First-principles data

Q: What does LDA give for a (100) film of YHfSb (about 8 Å thick (on the ordered crystal's own axes), with Lu for the outermost Y)?
A: The density of states within about 0.2 eV of the Fermi level is 1.136 states/eV per atom.

Task: estimate the r2SCAN+SOC result for the (001) facet of IrGe4 [Ccce, orthorhombic] (8.5 Å thick) (remark: doubtful: it includes the strain energy of another functional's geometry).
Answer: surface energy 1.1 J/m2

Q: What does HSE give for MnPd4Al5 [P4/mmm] (remark: doubtful: it includes the strain energy of another functional's geometry)?
A: The formation energy is -0.8 eV/atom.

Task: estimate the HSE result for the (010) facet of Ag2SiTe3 [P2_1/c, monoclinic] (10.9 Å thick).
Answer: electron affinity 4.0 eV

Task: estimate the LDA result for a neutral vacant germanium site (Va_Ge) in La5SnGe2 [Fmmm, orthorhombic] (32-atom simulation cell).
Answer: density of states within about 0.4 eV of the Fermi level 1.223 states/eV per atom

Q: What does LDA give for Mg4ZnS3Se2 [Cm]?
A: The mean electron effective mass is 0.19 m_e.

Q: What does HSE give for bismuth at the tellurium position (Bi_Te) (site 7 of 8) in Hg10SSeTe8 [P1, triclinic] (1/16 substitution) (remark: doubtful)?
A: The net spin moment of the cell is 0.500 μB and the largest spin moment on one atom is 0.153 μB.

Task: estimate the N12 result for tantalum at the tungsten position (Ta_W) in WAlO4 [Cmmm, orthorhombic] (1/4 substitution) (remark: doubtful: the cell's symmetry or starting geometry may have kept it from a lower structure).
Answer: density of states within about 0.4 eV of the Fermi level 0.222 states/eV per atom

Q: What does optB86b-vdW give for neutral krypton in an interstitial position (Kr_i) in Fr2LiInCl6 [Fm-3m, cubic] (40-atom simulation cell)?
A: The calculated widest gap near the Fermi level is 2.452 eV and the calculated gap between filled and empty levels is 2.452 eV.

Task: estimate the GGA-PBEsol result for chlorine at the bromine position (Cl_Br) (site 2 of 2) in RbK2SbBr6 [R3, rhombohedral] (1/18 substitution).
Answer: substitution energy -0.2 eV

Q: What does HSE give for a neutral Y vacancy (next to 12 Cu, 1 Mg and 3 Y) in MgY3Cu8 [Cm] (36-atom cell, from the pure elements) (remark: doubtful: it includes the strain energy of another functional's geometry)?
A: The formation energy is 0.4 eV.

Q: What does r²SCAN give for a neutral As vacancy (site 1 of 6) in InAl3PAs3 [Pm] (32-atom cell, from the pure elements)?
A: The formation energy is 3.5 eV.

Q: What does SevenNet-0 (machine-learned potential) give for the (100) facet of Pt4Ni3Sn [I4/mmm, tetragonal] (5.8 Å thick)?
A: The surface energy is 1.6 J/m2.

Task: estimate the r²SCAN result for a neutral Li-on-Hf antisite in Cs2Li2HfSe4 [C222] (36-atom cell).
Answer: net spin moment of the cell 3 μB and largest spin moment on one atom 0.497 μB

Task: estimate the r²SCAN result for AgAuCu2F12 [C2].
Answer: volume 12 Å³/atom

Task: estimate the GGA-PBEsol result for the (010) facet of SrMg3SnN4 [Cm, monoclinic] (3.4 Å thick).
Answer: ionization energy 3.6 eV